Simulation summary

Within the study of adsorption in BEEF-vdW (on RPBE's structures), the (201) surface of TiMo2B2 [P4/mbm] (slab: large) is found to have a BEEF-vdW ensemble uncertainty in the C adsorption energy of 0.23 eV, a BEEF-vdW ensemble uncertainty in the O adsorption energy of 0.21 eV and a BEEF-vdW error estimate for the adsorption energy of carbon relative to that of oxygen of 0.40 eV.